Calculated properties

## Ni<sub>2</sub>RhPd (space group P4/mmm)
r²SCAN results
log-log slope of magnetic moment versus volume: 0.71
K: 212 GPa

## Ca<sub>3</sub>GeBr<sub>8</sub> (space group R-3m)
r2SCAN+rVV10 results
minimum germanium–bromine bond distance d<sub>min</sub>: 2.83 Å
minimum calcium–bromine bond distance d<sub>min</sub>: 2.88 Å